First-principles data

VW3Cr2 in P4/mmm; r²SCAN; principal EFG component V_zz at the V site 1.24 ×10²¹ V/m²; V-site field-gradient asymmetry parameter 0.00; magnitude of the V quadrupole coupling constant 1.56 MHz; position of the highest-frequency peak in the vanadium NQR spectrum 0.335 MHz; principal EFG component V_zz at the Cr site -0.64 ×10²¹ V/m²; Cr-site field-gradient asymmetry parameter 0.00
Ag4Te3S8 in R-3m; r²SCAN; calculated band gap in the presence of spin-orbit coupling 0.00 eV
Y6TaO12 in R-3; r²SCAN; formation energy per atom -3.7 eV atom⁻¹
VWAsP in Pmn2_1; r²SCAN; V-site μ_spin magnitude (incl. SOC) 0.87 Bohr magnetons
La3NiSn2 in Pnma; r²SCAN; ⟨V_Bader⟩(La) 26.7 Å3; ⟨V_Bader⟩(Ni) 21.6 Å3; ⟨V_Bader⟩(Sn) 39.0 Å3
CaAg3In3 in Pmmn; r²SCAN; Ca 3d partial density of states at the Fermi level per eV per Ca atom 0.30; Ag 4d partial density of states at the Fermi level per eV per Ag atom 0.042; In 5s partial density of states at the Fermi level per eV per In atom 0.072; In 5p partial density of states at the Fermi level per eV per In atom 0.36
Fr2UCl6 in P-3m1; r²SCAN+U shifted to the HSE06 gap; long-wavelength refractive index 1.72; optical permittivity ε_opt 2.94; 589 nm refractive index 1.74; Δn(λ → ∞) 0.020; double refraction for 589 nm light 0.022; Abbe value 39
Ra2ScCmO6 in Fm-3m; r²SCAN; local magnetic moment on Cm 5.07 Bohr magnetons